DFT results

Formula & Symmetry & Functional & Result \\
\hline
Rb$_2$CmO$_3$ & C2/m, #12 & r²SCAN & SOC-corrected formation energy -2.236 eV per atom; D(E$_F$) with spin-orbit interaction 0.58 per eV per atom \\
EuAl$_2$CmO$_6$ & Imm2, #44 & r²SCAN & SOC-corrected formation energy -3.373 eV per atom; D(E$_F$) with spin-orbit interaction 0.35 per eV per atom \\
Ra$_4$CmIr$_3$O$_{12}$ & C2/m, #12 & r²SCAN & SOC-corrected formation energy -2.153 eV per atom \\